Computed values

Calculations on a neutral Co-on-Ru antisite in MgRuCoSi (F-43m) (32-atom cell, from the pure elements) with SOGGA yield a formation energy of -0.12 eV. With r2SCAN, we obtain for WTi2VO8 (Cmmm) (remark: not the ground state) a lattice constant a of 6.523 Å, a lattice constant b of 6.603 Å and a lattice constant c of 5.939 Å.